Computed values

According to PBEsol on rescaled r2SCAN geometries, one Cl atom captured by the Ti monovacancy in orthorhombic TiSi2 (Fddd, no. 70) (Cl next to 4 Ti and 6 Si, one Si atom moved from its own site to a site of Ti) (remark: not checked against measurements) has a ZPE-uncorrected E_bind(Cl_i–vacancy) with attraction taken as positive of 3.04 eV and an Eb(Cl–vacancy) for interstitial Cl (positive = bound, incl. r²SCAN ZPE) of 3.04 eV.

According to PBEsol on rescaled r2SCAN geometries, Cl trapped at a vacancy in Ir (Fm-3m) (Cl next to 9 Ir) (remark: not checked against measurements; the small cell strains the interstitial, raising its energy) has a ZPE-uncorrected E_bind(Cl_i–vacancy) with attraction taken as positive of 5.96 eV and an Eb(Cl–vacancy) for interstitial Cl (positive = bound, incl. r²SCAN ZPE) of 6.02 eV.

According to r2SCAN meta-GGA, one Cl atom captured by the Ta monovacancy in trigonal Ta2N (P-31m, no. 162) (Cl next to 5 Ta and 4 N) (remark: not checked against measurements; the lowest interstitial has a host atom off its site, which may take a high barrier to reach) has a ZPE-uncorrected E_bind(Cl_i–vacancy) with attraction taken as positive of 4.79 eV and an interstitial Cl–vacancy binding energy including zero-point energy (positive = attractive) of 4.81 eV.

At the RPBE on rescaled r2SCAN geometries level, one Cl atom captured by the Al monovacancy in tetragonal Al3Ru2 (I4/mmm, no. 139) (the lowest of the inequivalent Al sites, Cl next to 4 Ru and 5 Al) (remark: not checked against measurements) shows a ZPE-uncorrected E_bind(Cl_i–vacancy) with attraction taken as positive of 4.28 eV and an Eb(Cl–vacancy) for interstitial Cl (positive = bound, incl. r²SCAN ZPE) of 4.29 eV.